Task: estimate the optB88-vdW on rev-vdW-DF2 geometries result for an ordered monolayer of the carboxylic acid C19H38O2 (R-COOH → RCOO* + ½ H2, R = octadecyl) on bare (100) surface of TiN (3.74 molecules per nm², 1 per cell) (remark: this kind of calculation missed its lab check; such changes were mostly too negative; noisy by about 0.05 eV).
Answer: change in work function after coating (Δφ) 0.18 eV